DFT results

Formula; System; Functional; Remark; Electron work function [eV]
CrSe₂; sheet; DFT-LDA; -; 5.73
S₂Ta; sheet; PBE+D3(BJ); -; 5.90
NbS2; sheet, two layers, turned 180°, S over a hollow; DFT-LDA; -; 6.32
GeSb2Te4; sheet, two layers, parallel, Te over Te; DFT-LDA; doubtful; 4.22
BiGeS₄Sb; sheet, double layer, interlayer rotation 180°, S at the Ge top site; DFT-LDA; doubtful; 6.30
Si; sheet, two stacked monolayers, same orientation, silicon over hollow sites; rev-vdW-DF2; -; 5.06
GaSeTeTl; sheet; DFT-LDA; doubtful; 4.70
AuInSe2; sheet; r²SCAN+D3(BJ); doubtful; 4.44
S₂V; sheet, two stacked monolayers, same orientation, sulfur over hollow sites; PBE+D3(BJ); -; 5.94
MnS₂; sheet, bilayer, one layer rotated by 180°, S directly above S; PBE+D3(BJ); -; 5.69
BrCGa; sheet, bilayer, parallel stacking, Br over Ga; PBE+D3(BJ)+SOC; -; 5.49
NiPtSe₂; sheet, double layer, interlayer rotation 180°, Se at the Ni top site; DFT-LDA; doubtful; 5.27
NbSe₂; sheet, bilayer, one layer rotated by 180°, Se directly above Se; rev-vdW-DF2; -; 5.76
ScGaS3; sheet, two layers, turned 180°, S over a deeper S; DFT-LDA; doubtful: the k-mesh, or the interpolation on it, may be too coarse; 3.93
Te₂Ti; sheet, bilayer, 180° twist, Te above subsurface Te; DFT-LDA; doubtful; 5.04
C; sheet, two stacked monolayers, same orientation, carbon over hollow sites; HSE06 hybrid DFT; doubtful; 4.33
Te₂V; sheet, two stacked monolayers, same orientation, tellurium over hollow sites; DFT (PBE); -; 4.83
SSnTe; sheet, bilayer, parallel stacking, Te over Sn; DFT-LDA; doubtful; 5.73
SbScSeTe₂; sheet, bilayer, parallel stacking, Te over Se; PBE+D3(BJ); doubtful; 5.63
GeBi2Te4; sheet, two layers, parallel, Te over Te; rev-vdW-DF2; doubtful; 4.43
CoI₂; sheet; HSE06 hybrid DFT; doubtful: this k-mesh is coarse for a metal; 5.37
O₃PV; sheet, 2L, θ = 0°, O aligned over a deeper O atom; PBE+D3(BJ); doubtful: the run may have ended in a false, metastable or unconverged electronic or spin state; 4.53
ClY; sheet, double layer, interlayer rotation 180°, Cl at the Y top site; PBE+D3(BJ); -; 4.77
InN₂P; sheet, bilayer, one layer rotated by 180°, N directly above N; PBE+D3(BJ); doubtful; 4.17
PtTe; sheet, bilayer, one layer rotated by 180°, Te directly above Te; DFT-LDA; -; 4.68
GeSe₂; sheet, bilayer, one layer rotated by 180°, Se directly above Se; DFT-LDA; -; 5.80
Al₂S₄Zn; sheet; DFT-LDA; doubtful; 3.55
TiS2; sheet, two layers, turned 180°, S over Ti; PBE+D3(BJ); -; 5.77
GeS₄Sb₂; sheet, double layer, interlayer rotation 180°, S at the Sb top site; DFT-LDA; doubtful; 4.85
BiGeSbSe₄; sheet, 2L, θ = 0°, Se aligned over a deeper Se atom; rev-vdW-DF2; doubtful; 4.79
CoTe2; sheet, two layers, parallel, Te over Te; DFT (PBEsol); -; 4.86
HfSeTe; sheet; PBE+D3(BJ); -; 4.77